Computed values

formula  case  functional  remark  energy of removal at the most favourable site found, using surface ligands where any are needed [eV]
surface formed by adsorbing 3.5 S per nm² on clean NiSi(010) (Miller indices in the Pnma cell whose shortest axis is b)  removal of one surface atom as SiS(g), surface area of 1.13 nm² per cell  rev-vdW-DF2//r²SCAN+rVV10  not checked against measurements; a rebuilt layer, which a real surface needn't reach; an upper bound; the starting surface has a lower form  4.60
Ge(100)-(2×1):Cl (one Cl on each dimer atom) with 4.7 Cl per nm² replaced by F  removal of one surface atom as GeF2(g), surface area of 1.28 nm² per cell  r²SCAN+rVV10  not checked against measurements; an upper bound  2.64
Br-covered ZrN(100) at a coverage of 14.3 Br atoms/nm², starting from the clean surface  removal of one surface atom as ZrBr4(g), surface area of 0.84 nm² per cell  RPBE//r²SCAN+rVV10  not checked against measurements; a rebuilt layer, which a real surface needn't reach; an upper bound; its electronic state is in doubt  2.97
initially clean amorphous InGaZnO4 after adsorption of 3.4 HF/nm²  removal of one surface atom as GaF3(g), surface area of 1.16 nm² per cell  HSE06//r²SCAN+rVV10  not checked against measurements; a rebuilt layer, which a real surface needn't reach; an upper bound; one patch of a glass that a learned potential made  5.82
H/Ag(111) with 3.5 H atoms nm⁻² adsorbed on the originally clean surface  removal of one surface atom as Ag(g), surface area of 0.86 nm² per cell  rev-vdW-DF2//r²SCAN+rVV10  not checked against measurements; an upper bound  3.39
3/4-ML F-covered AlN(0001) (ML = one F per top Al) after uptake of 4.0 HF per nm²  removal of one surface atom as AlF3(g), surface area of 1.00 nm² per cell  rev-vdW-DF2//r²SCAN+rVV10  not checked against measurements; a rebuilt layer, which a real surface needn't reach; an upper bound; the polar slab has an unscreened field  3.29
4H-SiC(11-20) + 11.2 HCl/nm² (adsorbed on the bare surface)  removal of one surface atom as SiCl4(g), surface area of 1.07 nm² per cell  r²SCAN+rVV10  not checked against measurements; a rebuilt layer, which a real surface needn't reach; an upper bound  2.38